DFT results

an isolated pair of neutral Kr and Pb atoms, lowest electronic state found, relative to the separate atoms by scalar-relativistic MP2 (remark: not checked against measurements; lacks spin-orbit coupling, which matters here) => interatomic potential at 1.8 Å 13.50 eV, interatomic potential at 2 Å 6.618 eV, interatomic potential at 2.2 Å 3.167 eV, interatomic potential at 2.4 Å 1.436 eV, interatomic potential at 2.6 Å 0.584 eV, interatomic potential at 2.8 Å 0.181 eV
bare Cu(111) slab, reaction Ru(EtCp)(NC4H4) → Ru(EtCp)* + NC4H4* (Ru(EtCp)(NC4H4) = (ethylcyclopentadienyl)(pyrrolyl)ruthenium), simulation cell cross-section 0.88 nm² by rev-vdW-DF2//r2SCAN+rVV10 (remark: r2SCAN+rVV10 missed its lab check on barriers; a lower, reacted state exists; crowded by its periodic images) => activation energy from the adsorbed state 1.35 eV
the gas-phase protolysis RhCl3 + CH3OH → Rh(CH3O)Cl2 + HCl by PW6B95-D3(BJ)//ωB97X-D3(BJ) (remark: the same calculation in ωB97M-V missed its lab check on transition metals' reaction enthalpies; a ground state's spin is unsure) => ΔrH(298 K) 17.0 kJ/mol
cation-codoped polar orthorhombic HfO2 containing Al (3.12% of cation sites) and V (3.12% of cation sites), at zero stress, single quasirandom Hf30AlVO64 supercell without domain walls, tensor axes: 1 long axis, 3 along P (P = 0 in fluorite) by DFT (PBEsol) (remark: not checked against measurements) => elastic tensor component C11 319 GPa, elastic tensor component C22 375 GPa, elastic tensor component C33 379 GPa, elastic tensor component C23 124 GPa, elastic tensor component C13 98 GPa, elastic tensor component C12 122 GPa
Al(C2H5)Cl2* → AlCl2* + C2H5* on Al-terminated γ-TiAl(110) by r2SCAN+rVV10//rev-vdW-DF2 (remark: this method puts whole depositions too far uphill; the slab's lower magnetic state isn't used) => ΔE_rxn (species adsorbed separately) 0.35 eV
gaseous PbO, name: lead monoxide by ωB97X-D3(BJ) => lead–oxygen distance 1.893 Å
bond scission in a free As(SiH3)2 molecule to form As(SiH3) and SiH3 by B2GP-PLYP-D3(BJ)//ωB97X-D3(BJ) (remark: not checked against measurements) => bond dissociation energy (BDE) at 0 K 2.65 eV
Ta(NtBu)(NEt2)3 adsorbed on Si(100)-(2×1), with one H on each dimer atom, adsorbed without dissociation, 0.42/nm² by ωB97M-V//r2SCAN+rVV10 (remark: not checked against measurements) => ΔE_ads (negative means binding) -0.95 eV
Co(C6H4O2)2²⁻ (aq), tetrahedral, quartet, ligand bound by 4 phenolic O; ligand, in any protonation state: catecholate by B3LYP-D4/C-PCM with 12 explicit outer waters => mean bond length from Co to the ligand's phenolic O 1.986 Å, hydrogen-bond number NHB (donor: solute, acceptor: outer waters) 0.00, number of hydrogen bonds accepted from outer-sphere water molecules 8
GaN(0001)-2×2, N adatom structure, H-covered, reaction Mg(C5H5)2(g) + H* → MgC5H5* + C5H6(g) (exchange with a surface group; the molecule's C atom bonds to the surface group's H atom, and the rest of the molecule stays on the surface) at a surface N adatom, periodic surface cell, 1.05 nm² by ωB97M-V//r2SCAN+rVV10 (remark: not checked against measurements; the saddle covers only part of the step) => activation barrier relative to the adsorbed state 1.88 eV, transition state energy with respect to the isolated reactants 0.68 eV, reverse barrier (from the adsorbed state) 0.73 eV, Ea,overall incl. desorption (largest energy increase from any state to a later one) 1.88 eV
a-Si3N4 slab terminated by NH2 (4.3 nm⁻²) and NH (4.3 nm⁻²), reaction N-H* + Hf(NMe2)4 → N-Hf(NMe2)3* + HNMe2 (Hf(NMe2)4 = tetrakis(dimethylamido)hafnium), simulation cell cross-section 1.16 nm² by rev-vdW-DF2//r2SCAN+rVV10 (remark: r2SCAN+rVV10 missed its lab check on barriers; crowded by its periodic images; its edge-sharing tetrahedra may be unusually reactive; one patch of a glass that a learned potential made; the slab has a lower form) => TS energy relative to separated reactants -0.63 eV
the gas-phase dissociative electron attachment e⁻ + GaMe(NEt2) → Ga(NEt2) + CH3⁻ by PBE0-D3(BJ)//ωB97X-D3(BJ) (remark: not checked against measurements) => minimum energy thermochemically required for the reaction at 0 K 1.19 eV